Simulation summary

formula  case  theory  remark  electric quadrupole interaction constant C_Q(⁶⁷Zn) [MHz]
low-density non-crystalline InGaZnO4 (mass density 5.53 g/cm³)  Zn atom (bonded to 4 O; 3.83 Å from the defect) at an O vacancy (charge 0; the missing O was bonded to 3 In; nearest metals In at 1.8 Å, In at 2.3 Å, In at 2.3 Å, Ga at 3.6 Å and Zn at 3.6 Å)  LAK on r2SCAN geometries  such values missed their lab check; a learned potential made the glass  28.2